{"formula": "GeSiO4", "sg": "P-3m1", "xc": "rigid-ion Morse (force field)", "cell volume per atom [Å^3/atom]": 19}
{"formula": "Pt3Cu2Hg3", "sg": "P4mm", "case": "+0.5% (001) biaxial strain", "xc": "GGA-PBEsol", "cell volume per atom [Å^3/atom]": 16}
{"formula": "CuGaCd", "sg": "Pmmm", "case": "-1.5% biaxial strain in the (001) plane", "xc": "GGA-PBEsol", "cell volume per atom [Å^3/atom]": 17}
{"formula": "Al5PAs4", "sg": "I-4m2", "xc": "GFN1-xTB (tight binding)", "cell volume per atom [Å^3/atom]": 22}